Formula, Space group, Case, Functional, Remark, Result
amorphous In-Ga-Zn-O (In:Ga:Zn = 3:2:1), -, "Ga atom (neighbours O at 1.82, 1.83, 1.85 and 1.92 Å; nearest metal Ga at 2.84 Å), defect-free, quenched sample 7", HSE06 ΔSCF on r2SCAN geometries, not checked against measurements; a learned potential made the glass, Ga 2p core-level binding energy shift relative to the Ga average in the defect-free film 0.15 eV
amorphous In-Ga-Zn-O (In:Ga:Zn = 3:1:1), -, "Ga atom (neighbours O at 1.82, 1.82 and 1.91 Å; H at 1.56 Å; nearest metal In at 3.01 Å; 1.56 Å from the defect) at an O vacancy holding one H (charge +1; as H on metal; the missing O was bonded to 2 In, 1 Ga and 1 Zn; nearest metals Ga at 1.7 Å, In at 2.2 Å, In at 2.3 Å, Zn at 2.7 Å and Ga at 3.2 Å)", HSE06 ΔSCF on r2SCAN geometries, "not checked against measurements; a learned potential made the glass; includes a lasting rearrangement of the glass; without the cell's charged background, about 0.2 eV higher per unit of positive charge", Ga 2p core-level binding energy shift relative to the Ga average in the defect-free film 0.26 eV
amorphous In-Ga-Zn oxide (In:Ga:Zn = 1:4:1), -, metal with a share of the trapped electrons at interstitial H (charge -1; with two electrons trapped on metals), LAK ΔSCF on r2SCAN geometries, "not checked against measurements; a learned potential made the glass; without the cell's charged background, about 0.2 eV higher per unit of positive charge; some sites may ionize in a larger cell; most sites include a lasting rearrangement of the glass; most sites are probably less stable than at charge +1", "Ga 2p core-level shift (CLS) averaged over 17 Ga sites and referenced to the mean Ga binding energy in the defect-free film -0.56 eV; minimum Ga 2p core-level binding-energy shift over 17 Ga sites (relative to the Ga mean in the defect-free film) -1.18 eV; Ga 2p core-level shift (CLS) from the mean Ga 2p BE of the defect-free film, maximum across the 17 sites that are Ga 0.04 eV"
amorphous In-Ga-Zn-O (In:Ga:Zn = 2:1:2), -, nearest metal to an H on metal at interstitial H (charge -1), LAK ΔSCF on r2SCAN geometries, "not checked against measurements; a learned potential made the glass; without the cell's charged background, about 0.2 eV higher per unit of positive charge; some sites include a lasting rearrangement of the glass; most sites probably have a lower form", "Ga 2p core-level shift (CLS) averaged over 5 Ga sites and referenced to the mean Ga binding energy in the defect-free film -0.06 eV; minimum Ga 2p core-level binding-energy shift over 5 Ga sites (relative to the Ga mean in the defect-free film) -0.34 eV; Ga 2p core-level shift (CLS) from the mean Ga 2p BE of the defect-free film, maximum across the 5 sites that are Ga 0.13 eV; Zn 2p core-level shift (CLS) averaged over 16 Zn sites and referenced to the mean Zn binding energy in the defect-free film -0.12 eV; minimum Zn 2p core-level binding-energy shift over 16 Zn sites (relative to the Zn mean in the defect-free film) -0.81 eV; Zn 2p core-level shift (CLS) from the mean Zn 2p BE of the defect-free film, maximum across the 16 sites that are Zn 0.34 eV"
a-In-Ga-O (cation ratio In:Ga = 1:1), -, "Ga atom (neighbours O at 1.82, 1.84 and 1.89 Å; H at 1.58 Å; nearest metal Ga at 2.98 Å; 1.58 Å from the defect) at an O vacancy holding two H (charge +2; as one H on metal and a hydroxyl; the missing O was bonded to 2 In and 1 Ga; nearest metals Ga at 1.8 Å, In at 2.3 Å, In at 2.9 Å, In at 3.7 Å and Ga at 3.7 Å)", LAK ΔSCF on r2SCAN geometries, "not checked against measurements; a learned potential made the glass; without the cell's charged background, about 0.2 eV higher per unit of positive charge", Ga 2p core-level binding energy shift relative to the Ga average in the defect-free film 0.13 eV
zinc-blende GaP, -, "indium incorporated on the gallium sublattice, charge 0, atom: Ga with 4 P at 2.35 to 2.36 Å, 3.9 Å from the defect", PBEsol ΔSCF on r2SCAN geometries, "such values missed their lab check, which had only other elements; one k-point can split like atoms by about 0.3 eV", ΔE_B(Ga 2p) relative to the perfect crystal 0.00 eV
amorphous Ga-Zn oxide (Ga:Zn = 5:1), -, "Ga atom (with a share of the trapped electrons; neighbours O at 1.85, 1.90, 1.98 and 2.34 Å; nearest metal Ga at 2.39 Å; 4.15 Å from the defect) at interstitial H (charge -1; as a hydroxyl; nearest metals Ga at 2.4 Å, Zn at 2.5 Å, Zn at 2.5 Å, Ga at 2.6 Å and Ga at 2.7 Å)", r2SCAN ΔSCF, "not checked against measurements; a learned potential made the glass; metals trap two of the electrons; includes a lasting rearrangement of the glass; without the cell's charged background, about 0.2 eV higher per unit of positive charge", Ga 2p core-level binding energy shift relative to the Ga average in the defect-free film -0.43 eV
ZrHfO4, Pc, "gallium–nitrogen complex (Ga_{Hf}–N_{O}), polar orthorhombic phase, Hf and Zr in alternate (001) planes, charge +2, on the O site with 2 Hf at 2.12 to 2.24 Å and 2 Zr at 2.15 to 2.26 Å, atom: Ga with 4 O at 1.85 to 2.02 Å and 1 N at 1.96 Å, part of the defect", r2SCAN ΔSCF, "such values missed their lab check, which had only other elements", ΔE_B(Ga 2p) relative to Ga_Hf (q = -1) 0.28 eV; initial-state contribution to the Ga 2p core-level shift relative to substitutional Ga on the Hf site in charge state -1 0.39 eV; final-state screening term in ΔE_B(Ga 2p) relative to Ga_Hf(q = -1) -0.11 eV
HfO2 film on the GaN(0001) substrate, -, Ga atom (bonded to 3 N at 1.87 to 1.88 Å; 0.0 Å from the defect's centre; 1.2 Å into the GaN from the interface at the Ga face (0001) of GaN) at a Ga dangling bond (backed by three N) (charge +1; 1.2 Å into the GaN from the interface at the Ga face (0001) of GaN) in a stack, PBEsol ΔSCF on HSE06 geometries, atoms' shifts narrowly missed their lab check; one small model of the interface, "Ga 2p BE shift vs. the same atom without the defect 1.42 eV; initial-state contribution to the Ga 2p core-level shift relative to the same atom without the defect 1.44 eV; Ga 2p chemical shift due to final-state effects, relative to the same atom in the defect-free system -0.02 eV"
amorphous Ga-Zn oxide (Ga:Zn = 2:1), -, "Ga atom (neighbours O at 1.83, 1.85 and 1.94 Å; H at 1.58 Å; nearest metal Ga at 2.95 Å; 1.58 Å from the defect) at interstitial H (charge -1; as H on metal; nearest metals Ga at 1.6 Å, Zn at 2.1 Å, Zn at 2.8 Å, Ga at 2.9 Å and Zn at 3.5 Å)", LAK ΔSCF on r2SCAN geometries, "not checked against measurements; a learned potential made the glass; usually not the lowest form at this charge; includes a lasting rearrangement of the glass; without the cell's charged background, about 0.2 eV higher per unit of positive charge", Ga 2p core-level binding energy shift relative to the Ga average in the defect-free film -0.25 eV
epitaxial Al0.25Ga0.75N on GaN(0001) with no misfit strain relaxation, -, Ga atom (bonded to 3 N at 1.90 Å; 2.1 Å from the defect's centre; 0.9 Å into the GaN from the interface at the Ga face (0001) of GaN) at an N vacancy with added H (charge +2; 1.4 Å into the GaN from the interface at the Ga face (0001) of GaN) in a stack, r2SCAN ΔSCF on HSE06 geometries, atoms' shifts narrowly missed their lab check; one small model of the interface; the alloy is an ordered stand-in; the passivant doesn't stay bonded at the defect, Ga 2p CLS vs. the mean BE in the defect-free GaN interior 1.37 eV
amorphous InGaZnO4 with a low mass density of 4.75 g cm⁻³, -, nearest metal to an H on metal at an O vacancy holding one H (charge -1; with two electrons trapped on metals), r2SCAN ΔSCF, "not checked against measurements; a learned potential made the glass; without the cell's charged background, about 0.2 eV higher per unit of positive charge; most sites may ionize in a larger cell; some sites include a lasting rearrangement of the glass; most sites are probably less stable than at charge +1", "Ga 2p core-level shift (CLS) averaged over 17 Ga sites and referenced to the mean Ga binding energy in the defect-free film -0.11 eV; minimum Ga 2p core-level binding-energy shift over 17 Ga sites (relative to the Ga mean in the defect-free film) -0.57 eV; Ga 2p core-level shift (CLS) from the mean Ga 2p BE of the defect-free film, maximum across the 17 sites that are Ga 0.61 eV"
amorphous In-Ga oxide (In:Ga = 1:5), -, "Ga atom (with a share of the trapped electrons; neighbours O at 1.86, 1.93 and 1.98 Å; nearest metal Ga at 2.44 Å; 1.39 Å from the defect) at an O vacancy with one H 3.0 Å away (charge -1; as H on metal; the missing O was bonded to 3 Ga; the metals nearest to the vacant site are Ga at 1.4 Å, Ga at 1.7 Å, Ga at 2.2 Å, Ga at 3.5 Å and Ga at 3.5 Å)", r2SCAN ΔSCF, "not checked against measurements; a learned potential made the glass; metals trap two of the electrons, and in HSE06 such forms are almost never as stable as charge +1; includes a lasting rearrangement of the glass; without the cell's charged background, about 0.2 eV higher per unit of positive charge", Ga 2p core-level binding energy shift relative to the Ga average in the defect-free film -0.38 eV
amorphous In-Ga-Zn oxide (In:Ga:Zn = 1:2:1), -, "Ga atom (neighbours O at 1.87, 1.90 and 1.92 Å; H at 1.57 Å; nearest metal Zn at 3.00 Å; 1.57 Å from the defect) at an O vacancy holding one H (charge +1; as H on metal; the missing O was bonded to 2 Ga and 1 Zn; nearest metals Ga at 1.6 Å, Zn at 2.6 Å, Ga at 2.7 Å, Ga at 2.9 Å and Ga at 3.1 Å)", HSE06 ΔSCF on r2SCAN geometries, "not checked against measurements; a learned potential made the glass; without the cell's charged background, about 0.2 eV higher per unit of positive charge", Ga 2p core-level binding energy shift relative to the Ga average in the defect-free film 0.32 eV
amorphous In-Ga-Zn-O (In:Ga:Zn = 2:3:1), -, "Ga atom (neighbours O at 1.85, 1.87 and 1.88 Å; H at 1.55 Å; nearest metal Ga at 2.95 Å; 1.55 Å from the defect) at an O vacancy holding two H (charge 0; as two H on metals; the missing O was bonded to 1 In, 2 Ga and 1 Zn; nearest metals Ga at 2.0 Å, Ga at 2.2 Å, In at 2.3 Å, Zn at 2.8 Å and Ga at 3.4 Å)", r2SCAN ΔSCF, not checked against measurements; a learned potential made the glass, Ga 2p core-level binding energy shift relative to the Ga average in the defect-free film -0.29 eV
diamond-cubic Ge, Fd-3m, "gallium–vacancy complex (Ga_{Ge}–v_{Ge}), at the measured lattice, charge -1, atom: Ga with 3 Ge at 2.42 Å, part of the defect", HSE06 ΔSCF on r2SCAN geometries, "such values missed their lab check, which had only other elements; the ground state's spin is unsure; one k-point can split like atoms by about 0.3 eV; less sure, as charge may have moved towards the hole", ΔE_B(Ga 2p) relative to Ga_Ge (q = -1) 0.64 eV
wurtzite GaN, P63mc, "interstitial Mo, charge +4, atom: Ga with 4 N at 1.84 to 2.13 Å, 1 Mo at 2.44 Å and 3 Ga at 2.59 to 2.69 Å, 2.4 Å from the defect", r2SCAN ΔSCF, "such values missed their lab check, which had only other elements", ΔE_B(Ga 2p) relative to the perfect crystal 2.07 eV; initial-state contribution to the Ga 2p core-level shift relative to the perfect crystal 2.35 eV; core-hole screening component of the gallium 2p XPS chemical shift vs. the defect-free crystal -0.28 eV
cubic GaAs, -, "zinc–vacancy complex (Zn_{Ga}–v_{As}), charge +2, atom: Ga with 3 As at 2.39 to 2.40 Å, 3.0 Å from the defect", r2SCAN ΔSCF, "such values missed their lab check, which had only other elements; one k-point can split like atoms by about 0.3 eV; less sure, as charge may have moved towards the hole", ΔE_B(Ga 2p) relative to the perfect crystal 1.01 eV; core-hole screening component of the gallium 2p XPS chemical shift vs. the defect-free crystal -0.04 eV
amorphous SiO2 layer on beta-Ga2O3(-201), -, Ga atom (bonded to 4 O at 1.78 to 2.08 Å; 4.5 Å from the defect's centre; 1.2 Å into the β-Ga2O3 from the interface) at interstitial H (charge +1; 0.3 Å into the β-Ga2O3 from the interface) in a stack, PBEsol ΔSCF on HSE06 geometries, atoms' shifts narrowly missed their lab check; one small model of the interface; a lower structure may be missing, ΔE_B(Ga 2p) relative to the mean line in defect-free β-Ga2O3 0.75 eV; initial-state part of the Ga 2p shift (relative to the mean line inside the β-Ga2O3 without the defect) 0.79 eV; final-state (screening) part of the Ga 2p shift (relative to the mean line inside the β-Ga2O3 without the defect) -0.04 eV
amorphous InGaZnO4 capped with amorphous SiO2, -, Ga atom (bonded to 4 O at 1.81 to 1.89 Å; 2.2 Å from the defect's centre; 4.4 Å into the amorphous InGaZnO4 from the interface) at a Ga vacancy with added 2 H (charge -1; 2.4 Å into the amorphous InGaZnO4 from the interface) in a stack, PBEsol ΔSCF on HSE06 geometries, atoms' shifts narrowly missed their lab check; one small model of the interface; includes a wider rearrangement of the stack; atoms move off their sites, "Ga 2p BE shift (reference: mean peak position inside the amorphous InGaZnO4, defect absent) 0.02 eV; Ga 2p initial-state shift with respect to the average binding energy in the interior of the amorphous InGaZnO4 without the defect -0.07 eV; ΔBE(Ga 2p), final-state component, w.r.t. avg. BE inside defect-free a-InGaZnO4 0.09 eV"
amorphous In-Ga-Zn-O (In:Ga:Zn = 2:1:3), -, "Ga atom (neighbours O at 1.82, 1.85 and 1.86 Å; H at 1.67 Å; nearest metal Zn at 2.94 Å; 1.67 Å from the defect) at an O vacancy holding one H (charge -1; as H on metal; the missing O was bonded to 1 Ga and 3 Zn; nearest metals Ga at 1.8 Å, Zn at 1.9 Å, Zn at 2.5 Å, Zn at 2.9 Å and Zn at 3.3 Å)", LAK ΔSCF on r2SCAN geometries, "not checked against measurements; a learned potential made the glass; it may ionize in a larger cell; metals trap two of the electrons, and in HSE06 such forms are almost never as stable as charge +1; without the cell's charged background, about 0.2 eV higher per unit of positive charge", Ga 2p core-level binding energy shift relative to the Ga average in the defect-free film 0.11 eV
amorphous InGaZn4O7 capped with amorphous HfO2, -, Ga atom (bonded to 3 O at 1.81 to 2.21 Å and 1 N at 1.83 Å; bonded to the added N; 0.2 Å into the amorphous InGaZn4O7 from the interface) at an O vacancy with 2 N in place of 2 O beside it (charge +6; 1.3 Å into the amorphous InGaZn4O7 from the interface) in a stack, r2SCAN ΔSCF on HSE06 geometries, atoms' shifts narrowly missed their lab check; one small model of the interface; includes a wider rearrangement of the stack; an unsure alignment; atoms move off their sites; the defect has rebonded away from its first site, "Ga 2p BE shift (reference: mean peak position inside the amorphous InGaZn4O7, defect absent) 0.62 eV"
Si3N4/GaN stack with interfaces on the polar GaN faces, -, Ga atom (bonded to 3 N at 1.97 to 2.07 Å and 1 Ga at 2.76 Å; 1.8 Å from the defect's centre; 4.1 Å into the GaN from the interface at the N face (000-1) of GaN) at an N vacancy (charge -1; 3.3 Å into the GaN from the interface at the N face (000-1) of GaN) in a stack, r2SCAN ΔSCF on HSE06 geometries, atoms' shifts narrowly missed their lab check; one small model of the interface, Ga 2p CLS vs. the mean BE in the defect-free GaN interior -0.61 eV
amorphous Ga-Zn oxide (Ga:Zn = 1:2), -, "Ga atom (with a share of the trapped electrons; neighbours O at 1.90, 1.93, 2.16 and 2.19 Å; nearest metal Zn at 2.78 Å; 1.78 Å from the defect) at an O vacancy with one H 2.4 Å away (charge -1; as H on metal; the missing O was bonded to 1 Ga and 3 Zn; the metals nearest to the vacant site are Zn at 1.6 Å, Ga at 1.8 Å, Zn at 2.0 Å, Zn at 2.5 Å and Zn at 3.5 Å)", HSE06 ΔSCF on r2SCAN geometries, "not checked against measurements; a learned potential made the glass; metals trap two of the electrons, and in HSE06 such forms are almost never as stable as charge +1; without the cell's charged background, about 0.2 eV higher per unit of positive charge", Ga 2p core-level binding energy shift relative to the Ga average in the defect-free film -0.24 eV
Al2O3 on GaN(0001), -, Ga atom (bonded to 1 O at 1.85 Å and 2 N at 1.90 to 1.91 Å; 2.3 Å from the defect's centre; 0.6 Å into the GaN from the interface at the Ga face (0001) of GaN) at an N vacancy with added F (charge +2; 1.3 Å into the GaN from the interface at the Ga face (0001) of GaN) in a stack, r2SCAN ΔSCF on HSE06 geometries, atoms' shifts narrowly missed their lab check; one small model of the interface; the glass has partly ordered, Ga 2p BE shift vs. the same atom without the defect 1.56 eV
amorphous In-Ga-Zn-O (In:Ga:Zn = 1:3:2), -, "Ga atom (neighbours O at 1.81, 1.82 and 1.86 Å; H at 1.67 Å; nearest metal Zn at 2.85 Å; 1.67 Å from the defect) at an O vacancy holding one H (charge +1; as H on metal; the missing O was bonded to 2 Ga and 1 Zn; nearest metals Ga at 1.8 Å, Ga at 1.9 Å, Zn at 2.2 Å, Ga at 2.9 Å and Zn at 3.4 Å)", LAK ΔSCF on r2SCAN geometries, "not checked against measurements; a learned potential made the glass; without the cell's charged background, about 0.2 eV higher per unit of positive charge", Ga 2p core-level binding energy shift relative to the Ga average in the defect-free film 0.58 eV
α-Al2O3, R-3c, "gallium–nitrogen complex (Ga_{Al}–N_{O}), charge +3, atom: Ga with 5 O at 1.82 to 2.12 Å, part of the defect", r2SCAN ΔSCF, "such values missed their lab check, which had only other elements", ΔE_B(Ga 2p) relative to Ga_Al (q = 0) 1.45 eV; initial-state contribution to the Ga 2p core-level shift relative to substitutional Ga on the Al site in charge state 0 1.53 eV; final-state screening term in ΔE_B(Ga 2p) relative to Ga_Al(q = 0) -0.08 eV
monoclinic ZrO2, P2_1/c, "gallium–fluorine complex (Ga_{Zr}–F_{i}), charge -2, on the O site with 3 Zr at 2.05 to 2.16 Å, atom: Ga with 5 O at 1.91 to 2.30 Å, part of the defect", PBEsol ΔSCF on r2SCAN geometries, "such values missed their lab check, which had only other elements", ΔE_B(Ga 2p) relative to Ga_Zr (q = -1) 0.05 eV
a-Ga-Zn-O (cation ratio Ga:Zn = 1:5), -, nearest metal to an H on metal at an O vacancy holding one H (charge -1; with two electrons trapped on metals), r2SCAN ΔSCF, "not checked against measurements; a learned potential made the glass; without the cell's charged background, about 0.2 eV higher per unit of positive charge; some sites may ionize in a larger cell; most sites are probably less stable than at charge +1", "Ga 2p core-level shift (CLS) averaged over 4 Ga sites and referenced to the mean Ga binding energy in the defect-free film -0.06 eV; minimum Ga 2p core-level binding-energy shift over 4 Ga sites (relative to the Ga mean in the defect-free film) -0.36 eV; Ga 2p core-level shift (CLS) from the mean Ga 2p BE of the defect-free film, maximum across the 4 sites that are Ga 0.48 eV"
amorphous In-Ga-Zn oxide (In:Ga:Zn = 10:1:1), -, "Ga atom (neighbours O at 1.85, 1.86, 2.06 and 2.11 Å; H at 1.62 Å; nearest metal In at 3.07 Å; 1.62 Å from the defect) at an O vacancy holding two H (charge 0; as two H on metals; the missing O was bonded to 3 In and 1 Ga; nearest metals Ga at 1.8 Å, In at 2.3 Å, In at 2.4 Å, In at 2.5 Å and In at 3.6 Å)", r2SCAN ΔSCF, not checked against measurements; a learned potential made the glass; includes a lasting rearrangement of the glass, Ga 2p core-level binding energy shift relative to the Ga average in the defect-free film -0.01 eV
amorphous Ga2O3, -, "Ga atom (with a share of the trapped electrons; neighbours O at 1.91, 2.01, 2.01, 2.09 and 2.13 Å; nearest metal Ga at 2.73 Å; 1.72 Å from the defect) at an O vacancy (charge 0; the missing O was bonded to 4 Ga; nearest metals Ga at 1.2 Å, Ga at 1.7 Å, Ga at 2.2 Å, Ga at 2.5 Å and Ga at 3.5 Å)", r2SCAN ΔSCF, not checked against measurements; a learned potential made the glass, Ga 2p core-level binding energy shift relative to the Ga average in the defect-free film -0.54 eV
a-Ga-Zn-O (cation ratio Ga:Zn = 1:1), -, "Ga atom (with a share of the trapped electrons; neighbours O at 1.87, 1.89 and 1.90 Å; nearest metal Ga at 2.54 Å; 1.51 Å from the defect) at an O vacancy (charge 0; the missing O was bonded to 3 Ga; nearest metals Ga at 1.5 Å, Ga at 1.9 Å, Ga at 2.1 Å, Zn at 3.2 Å and Zn at 3.6 Å)", HSE06 ΔSCF on r2SCAN geometries, not checked against measurements; a learned potential made the glass; includes a lasting rearrangement of the glass, Ga 2p core-level binding energy shift relative to the Ga average in the defect-free film -0.63 eV